Calculated properties

## Rb2CoO3 (rubidium cobalt oxide) [Cmce, orthorhombic], (001) facet, 13.0 Å film
CHGNet 0.3.0 (machine-learned potential) results
remark: not the ground state
specific surface energy: 0.2 J/m²

## Nb2Co3Cu intermetallic [Ama2, orthorhombic], (010) facet, 12.3 Å film
r2SCAN meta-GGA results
net magnetization: 0.9 μB per atom

## Nb2W2Mo3 [C2/m], (100) surface, 14.9 Å film
HSE03+SOC results
electronic density of states near the Fermi level (within about 0.2 eV): 0.559 states/eV per atom

## SrCaGa4O8 (strontium calcium gallium oxide) [Imm2, orthorhombic], neutral Sr_Ga center, 28-atom cell, from the pure elements
HSE06 hybrid DFT results
defect formation enthalpy ΔH_f: 2.2 eV